First-principles data

At the DFT-PBE level, HfTiGe2 (Pmma) (+0.75% biaxial strain in the (001) plane) shows a longest Hf–neighbour distance in the first coordination sphere of 2.722 Å and a strain perpendicular to the (001) plane of -0.825 %.
At the PET-OMat-S (machine-learned potential) level, TiTaAg2 (P4/mmm) shows a min. optical phonon freq. at Γ (imag. as negative) of 89.75 cm^-1.